Computed values

Crystal  Space group  System  Functional  Remark  Result
gaseous O3  -  name: ozone  r2SCAN-D4//ωB97X-D3(BJ)  not checked against measurements; DFT may falsely share the charge between the ion's pieces  adiabatic ionization energy (the cation is much stretched) 11.96 eV
low-density amorphous InGaZnO4 (5.53 g/cm³)  -  O atom (neighbours Ga at 1.83 Å (which has 4 O), Zn at 1.91 Å (4 O), Zn at 1.97 Å (4 O); 2.53 Å from the defect) at an O vacancy (charge 0; the missing O was bonded to 2 In and 2 Zn; nearest metals In at 1.6 Å, In at 1.9 Å, Zn at 2.4 Å, Zn at 3.1 Å and Ga at 3.6 Å)  r2SCAN ΔSCF  not checked against measurements; a learned potential made the glass  E_B(O 1s) − ⟨E_B(O 1s, defect-free film)⟩ 0.00 eV
lone Mo adatom on an Ga-doped Mo(110) surface (1/4 of top-layer sites substituted)  -  -  r2SCAN+rVV10  the added element's arrangement is assumed  shortest distance to an Mo atom at the most stable adsorption site 2.38 angstrom; z_ad − z_top(clean) at the lowest-energy site 1.55 angstrom; Bader charge in the most favourable adsorption site -0.08 e; adatom local spin magnetic moment, magnitude, by Hirshfeld analysis at the energetically most favourable site 0.00 μ_B
baddeleyite-type HfO2  -  Hf-site Li (Li_Hf), M_tot = 0 μ_B at q = -1, M_tot = 1 μ_B at q = -2, metastable state at q = -2  r²SCAN  one charge is never the lowest (negative U); the carrier changes its orbital on the way; one vibration describes it poorly; the host also self-traps holes; from an extrapolated curve; such barriers missed their lab check, and real ones can be far lower  E_b,p (classical, CC diagram, q = -2 before capture) 0.53 eV; hole capture barrier from Marcus theory (initial charge state -2) 0.32 eV
gadolinium-doped wurtzite AlN (25% of cation sites)  -  zero stress, one Al36Gd12N48 SQS supercell, best unconstrained minimum-energy path found for switching 48 f.u.  HSE06 on r2SCAN+rVV10 geometries  not checked against measurements  energy barrier for polarization reversal 49.3 meV per formula unit
Ni5Ga3  Cmmm  (110) top surface, current in that plane and perpendicular to [001], single crystal with fully diffuse surfaces, with the a axis shorter than b  r2SCAN + a Boltzmann size-effect model  not checked against measurements; its bulk resistivity comes from a calculation that missed its lab check  film resistivity ρ at t = 5 nm, T = 295 K 25.5 μΩ-cm; film resistivity ρ at t = 10 nm, T = 295 K 19.9 μΩ-cm; film resistivity ρ at t = 20 nm, T = 295 K 16.9 μΩ-cm
the transition state of the gas-phase ligand exchange Al(CH3)2Cl + SiH2Cl2 → AlH(CH3)Cl + SiHCl2CH3  -  singlet path  ωB97X-D3(BJ)  -  magnitude of the imaginary wavenumber 164 1/cm; length of the extra aluminum-silicon bond connecting the two reaction partners 2.58 angstrom; MBO(Al–Si) for the additional bond between reactants 1 and 2 0.30; q_Hirshfeld (first reactant fragment) 0.06 e
I adsorbed on clean Ag(111), coverage 6.9 nm⁻²  -  reaction I(g) → I(surface), 0.86 nm² slab cell  rev-vdW-DF2//r2SCAN+rVV10  r2SCAN+rVV10 missed its lab check; a rebuilt layer, which a real surface needn't reach  average ΔE of reaction over the coverage range from zero to the present coverage -2.27 eV
clean Si-Co-Si trilayer-terminated CoSi2(111)  -  Cl atom (in Cl3Mo; bonded to Mo, and to Si of the surface; one of 3 alike) of reacted MoCl5 (split into Cl3Mo (on Co and Si), Cl (on Co and Si) and Cl (on Si)), at a coverage of 0.91/nm²  PBEsol ΔSCF on r2SCAN+rVV10 geometries  its lab check passed, but had no case like this; other products may be lower  Fermi-referenced Cl 2p3/2 XPS binding energy calibrated to a single measured peak 198.61 eV
bond scission of adsorbed COOH that gives CO* and OH* on the Si-terminated (10-12) surface of NbSi2  -  -  optB88-vdW//rev-vdW-DF2  the same calculation in rev-vdW-DF2 missed its lab check; the surface itself rearranges  transition-state energy relative to the adsorbed reactant 0.76 eV
α-cristobalite SiO2(101) with 4.9 single silanols per nm²  -  Hf atom (in C6H17HfN2Se; bonded to 2 N and Se, and to 2 O of the surface) of the adsorbed product of the step O-Hf(NEtMe)3* + H2Se → O-Hf(NEtMe)2(SeH)* + HNEtMe (earlier: Hf(NEtMe)4 binds at O-H and loses NEtMe as HNEtMe), coverage 0.61 per nm²  PBEsol ΔSCF on r2SCAN+rVV10 geometries  its lab check passed, but had no case like this; its calibration, in a metal, may not carry over; the product may have lower forms; less sure for a transition metal in a compound  Hf 4f7/2 binding energy (referenced to the vacuum level of the adsorbate-free surface, calibrated to one measured line) 20.72 eV
Ge(100)-(2×1), with one H on each dimer atom  -  etch step (*Ge)2(*GeH)GeH + H2O(g) + NH3(g) → (*Ge)2(*GeH)Ge(OH) + H2(g) + NH3(g) (H2O replacing H, with NH3 as the proton's relay), 1.28 nm² cell  HSE06-D3(BJ)//r2SCAN+rVV10  its k-points omit Γ, so the gap may be too wide  calculated E_g of the thin slab before reaction, surface states included 1.74 eV; HOMO level of the slab before the etch step (E_vac = 0) -5.11 eV; lowest unoccupied level of the slab relative to the vacuum level before reaction -3.36 eV; calculated E_g of the thin slab at the TS, surface states included 1.68 eV; calculated electronic band gap of the thin slab model at the end of the step, including surface states, with any evolved gas removed 1.75 eV; position of the slab's highest occupied electronic level after the step and loss of any gaseous product (vacuum level set to zero) -5.14 eV
gas-phase reaction Zr(NMe2)4(NH3) → Zr(NMe2)4 + NH3  -  -  a collision-limit estimate on CCSD(T)//PBE0-D3(BJ)  not checked against measurements  log10(k∞,max/s⁻¹) at 200 °C 12.7
a-InGaO (In:Ga = 1:5)  -  Ga atom (neighbours O at 1.89, 1.92, 2.02 and 2.04 Å; nearest metal Ga at 3.08 Å; 1.86 Å from the defect) with the most spin in its sphere at an O vacancy (charge +1; the missing O was bonded to 1 In and 2 Ga; nearest metals Ga at 1.9 Å, In at 2.2 Å, Ga at 2.4 Å, Ga at 3.4 Å and Ga at 3.7 Å)  r²SCAN  not checked against measurements; a learned potential made the glass; this method's Ga and In couplings were 30 to 70% too small in two measured radicals; the isotropic part lacks core polarization; this form is never the stable one in HSE06  ⁶⁹Ga isotropic hyperfine coupling constant 2022 MHz; ⁶⁹Ga principal HFCC (smallest in magnitude) 1964 MHz; principal ⁶⁹Ga hyperfine coupling constant of intermediate magnitude 1967 MHz; ⁶⁹Ga hyperfine coupling A_zz (largest-magnitude principal value) 2135 MHz
polar Pca2₁ phase of Hf0.5Zr0.5O2 with 6.25 cat.% Gd and 6.25 cat.% Ta  -  stress-free, one SQS (Hf14Zr14Gd2Ta2O64), homogeneous switching, polar layers become spacers and spacers become polar  r²SCAN  not checked against measurements  ΔE(reversed − initial), same dopant site occupancy -2.9 meV per formula unit; P_sp (half the switching charge along c) 51.2 μC/cm2
the intermediate in the aqueous cleavage of the In-P bond of In(OH)2(H2O)-PH2 (a cluster model of InP) by OH⁻  -  3 further explicit waters, etchant at 1 mol/L, hydrolysis; at this point: with the bond broken and no new group other than water on the metal  B3LYP-D4/C-PCM  -  In-P bond distance (bond to the leaving group) 3.949 angstrom